{"formula": "bixbyite indium oxide", "case": "Zr-Zn pair (ZrIn–ZnIn), charge 0, on the In site with 6 O at 2.18 Å and the In site with 6 O at 2.13 to 2.23 Å, atom: Zn with 6 O at 2.10 to 2.33 Å, part of the defect", "xc": "PBEsol ΔSCF on r2SCAN geometries", "remark": "such values missed their lab check, which had only other elements", "Zn 2p core-level binding energy shift relative to substitutional Zn on the In site in charge state -1 [eV]": 0.48}
{"formula": "amorphous In-Zn-O with In:Zn = 1:2", "case": "Zn atom (neighbours O at 1.94, 1.95 and 1.97 Å; H at 1.69 Å; nearest metal Zn at 2.88 Å; 1.69 Å from the defect) at an O vacancy holding one H (charge +1; as H on metal; the missing O was bonded to 2 In and 2 Zn; nearest metals Zn at 2.0 Å, In at 2.1 Å, Zn at 2.1 Å, In at 2.5 Å and Zn at 2.9 Å)", "xc": "HSE06 ΔSCF on r2SCAN geometries", "remark": "not checked against measurements; a learned potential made the glass; without the cell's charged background, about 0.2 eV higher per unit of positive charge", "ΔEB(Zn 2p) with respect to the pristine-film Zn average [eV]": 0.23}